formula & symmetry & theory & result \\
\hline
NaCuSn2 & #63 & r2SCAN & G 16 GPa; elastic modulus (E) 42 GPa \\
ZnAlAsSe & #160 & r2SCAN & G 38 GPa; elastic modulus (E) 95 GPa \\
CuGeAsS & #29 & r2SCAN+rVV10 & lowest optical phonon frequency at Γ 57 1/cm; maximum zone-center phonon frequency with LO-TO splitting 387 1/cm; largest principal static dielectric constant 15.7 \\
AlB2-type HfB2 & - & r2SCAN+rVV10 & magnetization M 0.00 μB/atom \\